Calculated properties

formula; symmetry; case; method; remark; result
3C-silicon carbide; F-43m, no. 216; O–vacancy defect pair (O_C–V_C), lowest-energy state along the hop path; HSE06; "a rival form or path lies close; not checked against measurements"; "lowest principal value of the elastic dipole (positive if it expands the crystal) (charge +2, Fermi level at the valence band top) -21.1 eV; middle principal value of the elastic dipole (positive if it expands the crystal) (charge +2, Fermi level at the valence band top) -8.0 eV; highest principal value of the elastic dipole (positive if it expands the crystal) (charge +2, Fermi level at the valence band top) 20.4 eV"
monoclinic hafnia; P2_1/c, no. 14; substitutional P on the O site, defect charge -1, O site with CN = 3, C1 point symmetry; r2SCAN; -; "mean distance from P to 2 Hf neighbours (for the defect's P) 2.376 Å; net spin moment 0 μB"
amorphous InGaZnO4 (cooled at 270 K/ps); -; "O atom (bonded to 1 In and 3 Zn; 3.92 Å from the defect) at an O vacancy (charge 0; the missing O was bonded to 1 In and 3 Zn; nearest metals In at 1.4 Å, Zn at 1.7 Å, Zn at 2.1 Å, Zn at 2.4 Å and Ga at 3.7 Å)"; r2SCAN; "such values missed their lab check; a learned potential made the glass"; "quadrupole coupling C_Q of ¹⁷O 2.77 MHz; field-gradient asymmetry η 0.21"
methylated amorphous SiO2 (a model of SiOCH), with 2.8 Si-CH3 and 1.4 OH per nm²; -; reaction O-H* + SiMe2(tBu)(NMe2) → O-SiMe2(tBu)* + HNMe2 (SiMe2(tBu)(NMe2) = (tert-butyl)(dimethylamino)dimethylsilane), 1.45 nm² cell; ωB97M-V//r²SCAN+rVV10; "not checked against measurements; one patch of a glass that a learned potential made; the slab may have a lower form"; "reaction energy (from the separated reactants to the adsorbed products) -1.52 eV; reaction energy (from the separated reactants to the separated products) -1.08 eV; desorption energy of the gaseous product 0.44 eV"
Mo(110) (clean surface); -; "reaction MoCl5 → MoCl4* + Cl* at a full inhibitor layer of acetylacetone (enol) (bound by Hacac → C5H7O2* + ½ H2; 3.3 per nm²), in-plane cell area 1.54 nm², pressure of the gas 10 Pa"; transition-state theory on rev-vdW-DF2//r²SCAN+rVV10; "not checked against measurements; each molecule is taken to wait as the bound ion; from a constrained structure, not a true saddle; the adsorbed precursor is ionized, so this holds only at about one per cell; the top may be a constrained point on the way into the layer; with estimated vibrations"; log10 of the rate constant of the reaction from the adsorbed state in s⁻¹ (400 °C) 3.2
amorphous mixed oxide of indium, gallium and zinc in the atomic proportions 2:1:2; -; "Zn atom (neighbours O at 1.92, 1.94, 1.99 and 2.10 Å; nearest metal In at 3.04 Å; 2.48 Å from the defect) at interstitial H (charge +1; as a hydroxyl; nearest metals Zn at 2.5 Å, Zn at 2.6 Å, In at 2.8 Å, Zn at 2.9 Å and Zn at 3.0 Å)"; HSE06 on r²SCAN geometries; "such values missed their lab check; a learned potential made the glass"; "quadrupole coupling C_Q of ⁶⁷Zn 24.2 MHz; field-gradient asymmetry η 0.45"
Ru(0001) (clean surface); -; "tricarbonyl(trimethylenemethane)ruthenium adsorbed on a full inhibitor layer of methanesulfonic acid (bound by MeSO3H → CH3SO3* + ½ H2; 5.7 per nm²), 1.57 nm² supercell"; rev-vdW-DF2//r²SCAN+rVV10; not checked against measurements; molecular adsorption energy (negative if bound) -0.32 eV
(0001) surface of β-Si3N4 covered with NH2 (6.0 nm⁻²) and NH (6.0 nm⁻²); -; "reaction N-SiH2(NEt2)* + NH2 → N-SiH(NEt2)* + NH3 (hydrogen abstraction by a radical; following N-H* + SiH2(NEt2)2 → N-SiH2(NEt2)* + HNEt2; the grafted Si is bonded to one NH of the surface), 1.50 nm² supercell"; r²SCAN+rVV10; so low a frequency is only rough; lower bound on the transition state's imaginary frequency 168 cm-1
gaseous AlMe2(OH2); -; name: aquadimethylaluminium; CCSD(T)//ωB97X-D3(BJ); "not checked against measurements; spin-contaminated"; vertical electron affinity 0.35 eV
bare TiN(100); -; "tricarbonyl(trimethylenemethane)ruthenium adsorbed on a full inhibitor layer of CF3COOH (bound by CF3COOH → C2O2F3* + ½ H2; 5.6 per nm²), 1.78 nm² cell"; r²SCAN+rVV10; its electronic state is in doubt; "shortest distance from the molecule's C to an inhibitor's F 3.09 Å; height of the precursor's Ru above the undisturbed layer's top heavy atom 4.5 Å; net Bader charge of the adsorbed molecule 0.02 e"
copper; Fm-3m, no. 225; substitutional-interstitial Si-C pair (Si on the Cu site), 108-atom host supercell; RPBE on rescaled r²SCAN geometries; "not checked against measurements; only an order of magnitude, with no vibrational entropy"; "log10 of the equilibrium pairing constant (the pairs' concentration over the product of the lone atoms', all per host atom, in dilute solution at 100 °C) 3.2; log10 of the equilibrium pairing constant (the pairs' concentration over the product of the lone atoms', all per host atom, in dilute solution at 400 °C) 2.2"
Si(001)-(2×1):Cl; -; "reaction BH3(g) + Cl* → BH2* + HCl(g) (exchange with a surface group; the two bonds swap partners) at a surface Si atom, 2.36 nm² supercell"; transition-state theory on HSE06-D3(BJ)//r²SCAN+rVV10 with a CCSD(T) cluster correction; not checked against measurements; "log10 of the rate of crossing the barrier in s⁻¹ (from the gas at 1 Torr, per free site, 400 °C) -12.1; log10 of the rate of crossing the barrier in s⁻¹ (from the gas at 1 Torr, per free site, 600 °C) -8.6; log10 of the rate of crossing the barrier in s⁻¹ (from the gas at 1 Torr, per free site, 800 °C) -6.4; log10 of the rate of crossing the barrier in s⁻¹ (from the gas at 1 Torr, per free site, 1000 °C) -4.8"
LuRuGe; Pnma, no. 62; at the r2SCAN equilibrium geometry, lattice constants ordered b < a < c; HSE06 + Boltzmann transport with a constant mean free path; not checked against measurements; "transverse orbital magnetoresistance Δρ/ρ (averaged over three axes, with field times mean free path at 100 T nm) 1.4 %; transverse orbital magnetoresistance Δρ/ρ (averaged over three axes, with field times mean free path at 1000 T nm) 43 %; longitudinal orbital magnetoresistance Δρ/ρ (averaged over three axes, with field times mean free path at 100 T nm) 0.72 %; longitudinal orbital magnetoresistance Δρ/ρ (averaged over three axes, with field times mean free path at 1000 T nm) 16 %"
clean Ir(111) slab; -; etch step HCl(g) → Cl (on 1 Ir) + H (on 1 Ir) (HCl breaking its H-Cl bond), 1.02 nm² surface cell; transition-state theory on RPBE//r²SCAN+rVV10; not checked against measurements; log10 of the rate of crossing the barrier in s⁻¹ (from the gas at 1 Torr, per free site, 600 °C) 1.5
osmium; P6_3/mmc, no. 194; free-standing [2-1-10] NW (diameter 1.53 nm), 36 atoms/cell, 300 K, I ∥ wire axis; r2SCAN; not checked against measurements; "ballistic conductance (Fermi level shifted by -0.2 eV) 32.6 G₀; ballistic conductance (Fermi level shifted by -0.1 eV) 33.9 G₀; ballistic conductance (Fermi level shifted by +0.1 eV) 32.6 G₀; ballistic conductance (Fermi level shifted by +0.2 eV) 29.2 G₀"
alpha-aluminum oxide; R-3c, no. 167; vacancy-mediated Sc diffusion on the Al sublattice, path: the lowest for long-range travel, charge -3; r2SCAN; "a rival form or path lies close; not checked against measurements"; "migration volume (positive if pressure raises the barrier) 4.9 Å³; slope of the migration barrier with tensile biaxial strain in the (001) plane -93 meV/%; slope of the migration barrier with tensile strain under uniaxial stress along [100] (minimum over orientations) -116 meV/%; slope of the migration barrier with tensile strain under uniaxial stress along [100] (maximum over orientations) 48 meV/%"
delta-ZnCl2 (100); -; reaction Zn(HCOO)* + Cl* + HCOOH(g) → Zn(HCOO)2* + HCl(g) at a top Zn atom (originally bonded to 4 Cl), 1.82 nm² surface cell; rev-vdW-DF2//r²SCAN+rVV10; not checked against measurements; reaction energy of the ligand's uptake 0.30 eV